1. TiZrHfN3 in P3m1, No. 156, +1.2% biaxial strain parallel to (0001): PBEsol N(E) within ~0.2 eV of EF 0.345 states/eV per atom, strain energy Es 4.418 meV per atom, average of the two in-plane principal stresses (tension taken as positive) 5.534 GPa
2. Ni2PdCo in Pmm2, No. 25, -1.2% biaxial strain parallel to (010): PBE N(E) within ~0.2 eV of EF 1.368 states/eV per atom, average Fermi velocity 2.249 10⁵ m/s, spin polarisation in the vicinity of the Fermi level -78.82 %, largest atomic spin magnetic moment 1.785 Bohr magnetons
3. Ni3Pd3FeMn in P-4m2, No. 115, biaxially strained by +2% in the (001) plane, cell otherwise fixed: PBEsol N(E) within ~0.2 eV of EF 0.696 states/eV per atom, spin polarisation in the vicinity of the Fermi level -44.20 %, largest atomic spin magnetic moment 3.755 Bohr magnetons, strain energy Es 12.24 meV per atom, average of the two in-plane principal stresses (tension taken as positive) 7.630 GPa
4. B2 RuSc in Pm-3m: LDA N(E) within ~0.2 eV of EF 0.887 states/eV per atom, average Fermi velocity 5.324 10⁵ m/s
5. Pd6TlBBi in P-6: r2SCAN N(E) within ~0.2 eV of EF 0.341 states/eV per atom
6. Ni2Fe2O in Cmmm, No. 65, uniaxially strained by +0.75% along [001]: PBEsol N(E) within ~0.2 eV of EF 0.713 states/eV per atom, spin polarisation in the vicinity of the Fermi level -54.85 %, largest atomic spin magnetic moment 2.906 Bohr magnetons, strain energy Es 0.323 meV per atom, uniaxial stress (tension positive) 1.402 GPa
7. Al4CuAg in P4/mmm, No. 123: rSCAN N(E) within ~0.2 eV of EF 0.306 states/eV per atom
8. Pt in Fm-3m, at 4 GPa: PBEsol N(E) within ~0.2 eV of EF 1.747 states/eV per atom, average Fermi velocity 4.405 10⁵ m/s
9. ZnAgMn6N2 in P4/mmm, No. 123, uniaxially strained by +1% along [110]: LDA N(E) within ~0.2 eV of EF 1.010 states/eV per atom, spin polarisation in the vicinity of the Fermi level -15.02 %, largest atomic spin magnetic moment 2.662 Bohr magnetons, strain energy Es 0.985 meV per atom, uniaxial stress (tension positive) 3.056 GPa
10. SbCoO2S in Pmm2, No. 25: rev-vdW-DF2 (remark: not the ground state) N(E) within ~0.2 eV of EF 0.414 states/eV per atom, spin polarisation in the vicinity of the Fermi level -35.71 %, largest atomic spin magnetic moment 1.647 Bohr magnetons
11. ε-Ag3Sn in Pmmn: PBE N(E) within ~0.2 eV of EF 0.260 states/eV per atom
12. AlInO3 in Pm-3m, No. 221, P = 2 GPa: revPBE N(E) within ~0.2 eV of EF 0.266 states/eV per atom